Calculated properties

Within HSE06 hybrid DFT, an O atom (bonded to 1 Zn at 1.96 Å, 2 In at 2.10 to 2.16 Å and 1 Ga at 2.14 Å; 5.0 Å from the defect's centre; 6.8 Å into the amorphous In3GaZn2O8 from the interface) at an O vacancy (charge +2; 6.8 Å into the amorphous In3GaZn2O8 from the interface) in a stack of a-Al<sub>2</sub>O<sub>3</sub> on a-In<sub>3</sub>GaZn<sub>2</sub>O<sub>8</sub> (remark: one small model of the interface; includes a wider rearrangement of the stack; an unsure alignment) is found to have a ground-state intrinsic atomic orbital (IAO) charge on the oxygen atom of -0.90 e.
Within HSE06 hybrid DFT, an O atom (bonded to 1 Al at 1.79 Å, 2 Zn at 1.93 to 1.97 Å and 1 Mg at 2.17 Å; bonded to the added Mg; 0.5 Å into the amorphous InGaZn4O7 from the interface) at Mg on Zn's site with added H (charge +1; 2.2 Å into the amorphous InGaZn4O7 from the interface) in a stack of a-Al<sub>2</sub>O<sub>3</sub> on a-InGaZn<sub>4</sub>O<sub>7</sub> (remark: one small model of the interface) is found to have a ground-state intrinsic atomic orbital (IAO) charge on the oxygen atom of -1.19 e.
Within HSE06 hybrid DFT, an O atom (bonded to 3 Si at 1.75 to 1.86 Å; 4.3 Å from the defect's centre; 0.1 Å into the amorphous SiO2 from the Si/SiO2 interface at the channel's lower face) at an O vacancy (charge +2; 1.7 Å into the amorphous SiO2 from the SiO2/Hf0.5Zr0.5O2 interface nearest the channel's lower face) in a stack of Hf<sub>0.5</sub>Zr<sub>0.5</sub>O<sub>2</sub>/SiO<sub>2</sub> bilayer on (001) silicon (remark: one small model of the interface) is found to have a ground-state intrinsic atomic orbital (IAO) charge on the oxygen atom of -0.84 e.
Within HSE06 hybrid DFT, an O atom (bonded to 1 H at 1.01 Å, 1 Si at 1.71 Å and 1 Zr at 2.25 Å; bonded to the added H; 0.4 Å into the amorphous SiO2 from the interface) at an O vacancy with added 2 H (charge +4; 0.4 Å into the amorphous SiO2 from the interface) in a stack of orthorhombic Hf<sub>0.5</sub>Zr<sub>0.5</sub>O<sub>2</sub>(100) slab supported on non-crystalline SiO<sub>2</sub> (remark: one small model of the interface; the alloy is an ordered stand-in; the passivant doesn't stay bonded at the defect) is found to have a ground-state intrinsic atomic orbital (IAO) charge on the oxygen atom of -0.81 e.
An O atom (bonded to 3 Hf at 2.02 to 2.33 Å; 2.3 Å from the defect's centre; 4.6 Å into the amorphous HfO2 from the SiO2/HfO2 interface nearest the channel's lower face) at an O vacancy (charge +1; spin moment 1 μB; 4.8 Å into the amorphous HfO2 from the SiO2/HfO2 interface nearest the channel's upper face) in a stack of HfO<sub>2</sub>/SiO<sub>2</sub> bilayer on (110) silicon was studied in HSE06 hybrid DFT (remark: one small model of the interface), where its ground-state intrinsic atomic orbital (IAO) charge on the oxygen atom equals -0.79 e.
Within HSE06 hybrid DFT, an O atom (bonded to 3 Hf at 2.03 to 2.11 Å; 2.5 Å from the defect's centre; 3.4 Å into the amorphous HfO2 from the interface) at interstitial O (charge -2; 2.8 Å into the amorphous HfO2 from the interface) in a stack of amorphous HfO2 on amorphous SiO2 (remark: one small model of the interface; includes a wider rearrangement of the stack; atoms move off their sites) is found to have a ground-state intrinsic atomic orbital (IAO) charge on the oxygen atom of -0.73 e.
An O atom (bonded to 1 Si at 1.60 Å and 1 In at 2.15 Å with an angle of 130°; 4.0 Å from the defect's centre; 0.5 Å into the amorphous SiO2 from the interface) at an O vacancy with 2 N in place of 2 O beside it (charge 0; 1.3 Å into the amorphous InGaZnO4 from the interface) in a stack of a-SiO<sub>2</sub> on a-InGaZnO<sub>4</sub> (model 2) was studied in HSE06 hybrid DFT (remark: one small model of the interface; includes a wider rearrangement of the stack; atoms move off their sites), where its ground-state intrinsic atomic orbital (IAO) charge on the oxygen atom equals -0.90 e.
An O atom (bonded to 2 Si at 1.62 Å with an angle of 148°; 2.4 Å from the defect's centre; 5.5 Å into the amorphous SiO2 from the other interface) at an O vacancy (charge 0; 4.5 Å into the amorphous SiO2 from the interface) in a stack of SiO<sub>2</sub> on Si<sub>0.5</sub>Ge<sub>0.5</sub>(001) biaxially strained to the Si lattice constant was studied in HSE06 hybrid DFT (remark: one small model of the interface; the alloy is an ordered stand-in), where its ground-state intrinsic atomic orbital (IAO) charge on the oxygen atom equals -0.92 e.